DFT results

Task: estimate the MACE-MPA-0 (machine-learned potential) result for monoclinic Ga1 N4 Sc1 Y2 (Cm).
Answer: enthalpy of formation -1.27 eV/atom

Q: What does PET-OMat-S (machine-learned potential) give for Pt4Si3Ge (Pm)?
A: The enthalpy of formation is -0.61 eV/atom.

Task: estimate the r²SCAN result for rutile SnO2 (P42/mnm) (remark: doubtful: it includes the strain energy of another functional's geometry).
Answer: enthalpy of formation -1.90 eV/atom
Experiment gives it a formation enthalpy of -580 kJ/mol (rutile).

Task: estimate the PET-OMAD-S (machine-learned potential) result for monoclinic Al1 B2 Ga3 P6 (Cm).
Answer: enthalpy of formation -0.28 eV/atom

Q: What does r²SCAN+rVV10 give for monoclinic ordered NiGe0.5Si0.5 (P2_1/m) (remark: doubtful: it includes the strain energy of another functional's geometry)?
A: The enthalpy of formation is -0.38 eV/atom.

Q: What does optB88-vdW give for orthorhombic As1 Ga1 In1 Sb1 (Pmn2_1)?
A: The enthalpy of formation is -0.18 eV/atom.

Q: What does GGA-PBEsol give for a sheet of TiPtS3Te?
A: The enthalpy of formation is -0.74 eV/atom.

Task: estimate the MACE-MPA-0 (machine-learned potential) result for trigonal Al1 N3 Sc1 Y1 (P3m1).
Answer: enthalpy of formation -1.50 eV/atom

Q: What does PET-MAD-S 1.6 (machine-learned potential) give for tetragonal ordered HgS0.8Te0.2 (I-4m2)?
A: The enthalpy of formation is -0.21 eV/atom.

Task: estimate the rev-vdW-DF2 result for rhombohedral ordered GeSe0.25S0.75 (R3m).
Answer: enthalpy of formation -0.40 eV/atom

Q: What does GGA-PBEsol give for monoclinic As1 B2 N1 (C2/m)?
A: The enthalpy of formation is -0.13 eV/atom.

Task: estimate the r²SCAN result for hexagonal Al1 C1 Ta1 Ti1 (P6_3mc).
Answer: enthalpy of formation -0.77 eV/atom

Q: What does PET-MAD-S 1.6 (machine-learned potential) give for cubic ordered Al0.25Ga0.75P (P-43m)?
A: The enthalpy of formation is -0.57 eV/atom.

Task: estimate the SCAN result for cubic H6 Na2 Pt1 (Fm-3m) (remark: doubtful: it includes the strain energy of another functional's geometry).
Answer: enthalpy of formation -0.50 eV/atom

Q: What does PET-MAD-S 1.6 (machine-learned potential) give for orthorhombic ZnSnN2 (zinc tin nitride) (Pca2_1)?
A: The enthalpy of formation is -0.06 eV/atom.

Q: What does r²SCAN give for a nanosheet of ordered GeTe0.5Se0.5 (remark: doubtful: it includes the strain energy of another functional's geometry)?
A: The enthalpy of formation is -0.03 eV/atom.

Q: What does GGA-PBE give for triclinic Cd3 S3 Se1 Te1 Zn2 (P1) (remark: doubtful: it includes the strain energy of another functional's geometry)?
A: The enthalpy of formation is -0.62 eV/atom.

Task: estimate the PET-OMat-S (machine-learned potential) result for monoclinic Ga1 In1 N3 Sc1 (Pm).
Answer: enthalpy of formation -0.52 eV/atom

Task: estimate the PET-OMat-S+D3(BJ) (machine-learned potential) result for cubic sodium thiophosphate.
Answer: enthalpy of formation -1.02 eV/atom

Q: What does GGA-PBE give for monoclinic Al2 As2 Ga3 P3 (Cm) (remark: doubtful: the cell isn't fully relaxed)?
A: The enthalpy of formation is -0.48 eV/atom.

Q: What does MACE-MPA-0 (machine-learned potential) give for orthorhombic Mo1 Se1 Te1 (Pmn2_1) (remark: doubtful: it includes the strain energy of another functional's geometry)?
A: The enthalpy of formation is -0.39 eV/atom.

Q: What does GGA-PBEsol give for Pt2Si3 (P63/mmc)?
A: The enthalpy of formation is -0.59 eV/atom.

Q: What does PET-OMat-S (machine-learned potential) give for vacancy-ordered double perovskite rubidium hexachlorotitanate (Fm-3m)?
A: The enthalpy of formation is -2.00 eV/atom.
In experiments on Rb2TiCl6 (Fm-3m), the formation enthalpy is -1767 kJ/mol.

Q: What does PBEsol+D3(BJ) give for tetragonal ZnSO4 (zinc sulphate) (I-4) (remark: doubtful: it relaxed to a cell whose proportions differ from the given one's by over 8%)?
A: The enthalpy of formation is -1.38 eV/atom.
Measurements on ZnSO4 (orthorhombic, Pnma) find a formation enthalpy of -982.8 kJ/mol, or -1.698 eV/atom (298 K).